First-principles data

* fluorinated α-Al2O3(0001), with 15.3 F per nm², ligand transfer F* + AlCl3 → Cl* + AlFCl2, which hands Cl to a top Al atom (originally bonded to 3 O and 3 F), 1.37 nm² cell: HSE06-D3(BJ)//r2SCAN+rVV10 (remark: not checked against measurements) reactant adsorption energy before reaction (negative means binding) -0.52 eV, E_rxn for the most stable form of the surface found, isolated reactants to isolated products 0.79 eV
* Ta at the Ru(0001)/Si-terminated 3C-SiC(111) coincidence interface, A = 0.76 nm² per solute, coincidence lattice of 4:3 surface meshes, azimuthal rotation 30°, SiC strained by 1.4% and 1.4%: DFT (PBEsol) (remark: not checked against measurements; an idealized interface, with no sites tried inside the SiC) E_seg,min (from a bulk Ru substitutional site, negative if bound) -0.94 eV
* amorphous In-Zn mixed oxide with a molar In-to-Zn ratio of 1:1, O atom (bonded to 4 In; 3.48 Å from the defect) at an O vacancy (charge +2; the missing O was bonded to 3 In and 1 Zn; nearest metals In at 2.1 Å, Zn at 2.5 Å, In at 2.6 Å, In at 2.6 Å and In at 3.5 Å): LAK on r2SCAN geometries (remark: such values missed their lab check; a learned potential made the glass; includes a lasting rearrangement of the glass) ¹⁷O quadrupole coupling constant (C_Q) 1.80 MHz
* surface reaction chain-C6(ads) → CCCC(ads) + C2(ads) on Rh(111), chain-C6: a chain of bare carbon atoms: r2SCAN+rVV10//rev-vdW-DF2 (remark: not checked against measurements; the slab's lower magnetic state isn't used) reaction energy with each species adsorbed separately 0.20 eV
* dissociation of adsorbed CH2CHCH2 into adsorbed CH2CHCH and H on the Co/Si-terminated CoSi(100) surface: harmonic transition-state theory on rev-vdW-DF2 (remark: this method missed its lab check on barriers; the barrier may be too low, as DFT didn't follow the whole path) log10 of the forward rate coefficient in s⁻¹ at 200 °C 2.0, log10 of the forward rate coefficient in s⁻¹ at 300 °C 4.1, log10 of the forward rate coefficient in s⁻¹ at 400 °C 5.6, log10 of the reverse rate constant in s⁻¹ at 300 °C, per site at unit coverages 7.7
* gas-phase reaction HfPhCl3 → HfCl3 + Ph: ωB97M(2)//PBE0-D3(BJ) (remark: not checked against measurements) enthalpy of bond dissociation at 298 K 370.1 kJ mol⁻¹
* bixbyite diindium trioxide, niobium-on-indium substitution, charge-state-specific ground-state geometry: DFT (r2SCAN) (remark: not checked against measurements) minimum principal component of the elastic dipole tensor, charge state +2, Fermi level at the valence band maximum (positive for expansion) -2.1 eV, intermediate principal component of the defect elastic dipole in charge state +2, Fermi energy at the valence-band maximum, positive for a defect that expands the host -1.8 eV, elastic dipole tensor, max. principal value (q = +2, EF at VBM, > 0 for expansion) -0.9 eV
* an isolated pair of neutral Y and Ba atoms, lowest electronic state found, spin-unrestricted: scalar-relativistic r2SCAN net unpaired electron count at an internuclear distance of 2.4 Å 3, net unpaired electron count at an internuclear distance of 2.6 Å 3, net unpaired electron count at an internuclear distance of 2.8 Å 3
* gas-phase dissociation SnH2Et⁺ → SnH2⁺ (as loosely held pieces) + C2H5: ωB97M-V//ωB97X-D3(BJ) (remark: not checked against measurements) 0 K dissociation energy 2.29 eV
* (001)-(2×1) surface of Si with a Ge surface layer one atom thick, clean away from the reaction site, reaction BH* → B* + H* (decomposition of an adsorbed fragment; the group's H moves to a surface Ge atom that is three or more bonds from its site) bridging neighbouring atoms of two dimers in one row (Ge and Ge), surface cell area 2.36 nm²: r2SCAN+rVV10 (remark: a state with two lone dangling bonds may have a lower, spin-polarized form; its electronic state is in doubt; the reference surface relaxed to a lower form; the surface rearranged as it relaxed) zero-point energy correction to the reaction energy -0.04 eV
* MgO (magnesium monoxide), oxygen monovacancy (V_O), defect charge +2, concentration 1e20 cm⁻³, carrier-phonon scattering not included: PBEsol (partly with r2SCAN force constants) + T-matrix and Boltzmann transport (remark: the same calculation in r2SCAN missed its lab check on dopants that give free carriers; the defect's scattering is probably a little low; a lower structure may have been missed; this charge state may not be the stable one) κph at room temperature for a 20 nm phonon-boundary scattering length 16.5 W/(m K), κph at room temperature for a 100 nm phonon-boundary scattering length 25.6 W/(m K), κph at room temperature for a 1000 nm phonon-boundary scattering length 34.1 W/(m K)
* bare Cu(111) vs. β-Si3N4(0001) (6.0 nm⁻² OH, 6.0 nm⁻² NH), initial uptake of HfCl4 after the inhibitor (dimethylamino)trimethylsilane (100 Pa; a full layer wherever it stays), precursor gas at 10 Pa: transition-state theory on optB88-vdW//r2SCAN+rVV10 (no better than guessing on published processes) (remark: r2SCAN+rVV10 missed its lab check on sticking probabilities; first steps on ideal surfaces, not a film's selectivity; the limits are for a further step that takes 1 s or no time; the slab has a lower form; this approach missed its lab check on selectivity; uptake on hydroxylated Si3N4 is rough) lower limit of log10 of the uptake rate on Cu(111) over that on hydroxylated Si3N4 at 150 °C 7.7, lower limit of log10 of the uptake rate on Cu(111) over that on hydroxylated Si3N4 at 250 °C 4.1, lower limit of log10 of the uptake rate on Cu(111) over that on hydroxylated Si3N4 at 350 °C 1.7, upper bound of log10 of the Cu(111)-to-hydroxylated-Si3N4 uptake-rate ratio at 150 °C 15.7, upper bound of log10 of the Cu(111)-to-hydroxylated-Si3N4 uptake-rate ratio at 250 °C 13.7, upper bound of log10 of the Cu(111)-to-hydroxylated-Si3N4 uptake-rate ratio at 350 °C 12.2
* amorphous SiBCN with 8% H (modelled as Si28B24N54C8H10), one N2 molecule, at one cell's lowest site, centred 3.14 Å from the nearest atom of the undisturbed glass, closest contact N to H 2.78 Å, at rest: r2SCAN+rVV10 (remark: the glass is a bond-switching model; for the intact gas, which may also react with the glass) total Bader charge of the molecule -0.03 e, intramolecular bond distance 1.113 Å, largest single-atom displacement of the glass network 0.02 Å, ΔE_strain of the amorphous host 0.00 eV
* gas-phase dissociative ionization e⁻ + RuMeF → RuF⁺ + CH3 + 2 e⁻: ωB97M-V//ωB97X-D3(BJ) (remark: not checked against measurements) thermodynamic energy threshold E_thr at 0 K 10.65 eV
* Mg in place of one Co atom 0.7 Å below the Si-terminated CoSi2(111) surface, Mg relaxes off the site: rev-vdW-DF2 height of Mg relative to the top atomic plane of the clean surface 1.28 Å, off-site displacement of Mg 1.96 Å, shortest Mg–Si distance 2.62 Å, atoms-in-molecules (AIM) charge of magnesium 1.22 e, Δr_max (host atoms) 0.13 Å
* amorphous mixed oxide of indium, gallium and zinc in the atomic proportions 2:1:1, O atom (bonded to 3 In and 1 Ga; 2.62 Å from the defect) at an O vacancy (charge +2; the missing O was bonded to 4 In; nearest metals In at 2.1 Å, In at 2.2 Å, In at 2.6 Å, In at 2.9 Å and In at 3.5 Å): DFT (r2SCAN) (remark: such values missed their lab check; a learned potential made the glass) ¹⁷O quadrupole coupling constant (C_Q) -2.15 MHz, asymmetry ηQ of the quadrupole coupling tensor 0.76
* fluorine-functionalized amorphous SiO2 at a coverage of 4.1 F/nm², reaction SiMe3(NMe2) → SiMe3* + NMe2* (opening one of the surface's Si-O bonds; SiMe3(NMe2) = (dimethylamino)trimethylsilane), 1.45 nm² surface unit cell: rev-vdW-DF2//r2SCAN+rVV10 (remark: not checked against measurements; one patch of a glass that a learned potential made; the slab has a lower form) energy change from isolated reactants to adsorbed products, surface annealed -1.08 eV
* reaction [WO4]²⁻ + HF ⇌ [WO3F(OH)]²⁻ in aqueous solution: ωB97M-V/SMD//B3LYP-D4 with no outer waters (remark: not checked against measurements, and ωB97M-V/SMD's mean absolute error on binding constants is 8.1 log units) logarithm of the equilibrium constant (log_10 K) at 25 °C 4.7, ΔrG° at 25 °C -26.6 kJ mol⁻¹
* [Zn(H2O)6]²⁺ + C3H5O3⁻ = [Zn(C3H5O3)(H2O)5]⁺ + H2O (aqueous), ligand, in any protonation state: L-lactate: LC-ωPBE-D3(BJ)/SMD//B3LYP-D4 with no outer waters (remark: the same calculation in ωB97M-V/SMD missed its lab check; the method's mean absolute error on like measurements is 8.8 log units) lg K for complex formation at 25 °C 5.1
* aqueous [Ce(H2PO4)(OH)(H2O)6]²⁺, dodecahedral, singlet, ligand bound by 1 phosphoryl O, protonated at phosphoryl O ×2; ligand, in any protonation state: phosphate: ωB97M-V/SMD//B3LYP-D4 with no outer waters HOMO energy -11.109 eV, LUMO level (possibly a diffuse orbital) -2.115 eV, ΔE_solv (continuum model) -1125.8 kJ mol⁻¹, dipole moment about the center of mass 27.50 D
* gas-phase ligand exchange Ti(N(CH3)2)4 + Al(CH3)3 → Ti(N(CH3)2)3(CH3) + Al(N(CH3)2)(CH3)2: PBE0-D3(BJ)//ωB97X-D3(BJ) (remark: not checked against measurements; the saddle lies below the separated products) enthalpy of activation at 298 K (singlet pathway, from separated reactants) 0.4 kJ mol⁻¹
* underdense amorphous InGaZnO4 of density 5.53 g/cm³, Zn atom (bonded to 4 O at 1.84 to 2.12 Å), pristine, quenched model 3: HSE06 on r2SCAN geometries (remark: such values missed their lab check; a learned potential made the glass) electric quadrupole interaction constant C_Q(⁶⁷Zn) -32.2 MHz
* gaseous SiI(OMe)3⁻, doublet, anion of: iodotrimethoxysilane: ωB97X-D3(BJ) (remark: the ion is at best metastable) distance between Si and I 2.985 Å, shortest center-to-ligand Si-O distance 1.670 Å, longest centre–ligand distance r_max(Si–O) 1.691 Å, smallest iodine–silicon–oxygen angle 95 deg, θ_max(I–Si–O) 150 deg, O-Si-O bond angle (min.) 101 deg
* nucleophilic cleavage by F⁻ of the Si–N bond in the Si(NH2)F2-NHSiH3 cluster model of Si3N4 in aqueous media, plus 3 explicit H2O, etchant conc. 1 M, proceeding associatively: ωB97M-V/C-PCM//B3LYP-D4 (remark: this method missed its lab check) Gibbs energy of the seventh transition state relative to the separated reactants (Si-N breaks, 25 °C) 12.0 kJ/mol, Gibbs free energy of the product complex relative to the separated reactants at 25 °C -51.7 kJ mol⁻¹
* one added water molecule (whole or as two hydroxyls) in amorphous In-Zn oxide (In:Zn = 1:3), charge 0, as two hydroxyls, with O bonded to Zn at 2.00 Å, Zn at 2.20 Å, In at 2.30 Å, and O bonded to Zn at 2.04 Å, Zn at 2.15 Å, Zn at 2.19 Å: DFT (r2SCAN) (remark: a learned potential made the glass) highest harmonic vibrational frequency of the defect atoms (host fixed) 3744 cm⁻¹, mean QTAIM charge of those O atoms -1.24 e
* chlorine segregated at the Cu(111)∥Al-terminated wz-AlN(0001) coincidence interface, substitutional at the Cu site under greatest compression, 0.72 nm² per solute, 13:9 supercell matching, rotation 13.9°, in-plane strain in AlN of -2.2% and -2.2%: DFT (r2SCAN) (remark: not checked against measurements; an idealized interface, with no sites tried inside the AlN) E_seg vs. substitutional solute in bulk Cu (E_seg < 0: segregation favored) -0.11 eV
* Zn adatom on suspended single-layer 1H-MoS2 with a single Re_Mo substitution: HSE06+rVV10 on r2SCAN+rVV10 geometries (remark: the same calculation in r2SCAN+rVV10 missed its lab check) Eb at the lowest-energy site, relative to the free atom (positive = bound) 0.20 eV, transition-state energy relative to the isolated atom, for passage through the sheet 3.75 eV, most favourable site energy, adatom on the perfect sheet taken as zero 0.01 eV, transition-state energy of through-layer migration, adatom on the pristine layer as reference 3.96 eV
* N-incorporated SiO2 on Si(001), Si atom (bonded to 1 F at 1.58 Å and 3 O at 1.61 Å; bonded to the added F; 5.7 Å into the amorphous SiO2 from the interface) at a Si dangling bond (backed by three O) with added F (charge 0; 5.6 Å into the amorphous SiO2 from the interface) in a stack: r2SCAN ΔSCF on HSE06 geometries (remark: atoms' shifts narrowly missed their lab check; one small model of the interface; the frozen core made Si's shifts 12% too large in test molecules) Si 2p binding energy shift with respect to the same atom without the defect 1.02 eV
* SiH2OCH(CH2N(CH3)2)(CH3) adsorbate on the Cu(111) slab: rev-vdW-DF2 (remark: this method missed its lab check) formation energy, gas references CH4, NH3, H2O, SiH4 and H2 2.72 eV
* Al (aluminium), germanium–vacancy pair, in the lowest-energy configuration along its migration path: DFT (PBEsol) (remark: this method missed its lab check) relaxation volume -4.0 Å3
* clean anatase TiO2(101) surface, Cl atom (bonded to Ti of the surface) of the adsorbed product of the step MoO2Cl* → MoO2* + Cl* (earlier: MoO2Cl2 dissociates at its bond to Cl), surface concentration Γ = 0.86 nm⁻²: r2SCAN+rVV10 (remark: the product may have lower forms) Cl–Ti(surf) bond length 2.24 Å, height above the topmost non-hydrogen atom of the adsorbate-free surface 1.6 Å
* L12 NbRu3 (Pm-3m, no. 221), r2SCAN-relaxed structure: LAK + Boltzmann transport with a constant mean free path (remark: the same calculation in r2SCAN missed its lab check) apparent Hall density at T = 295 K based on the magnitude of the average RH 8.12 ×10²² cm⁻³, Hall mobility per nanometre of carrier mean free path (T = 295 K) 1.56 cm²/Vs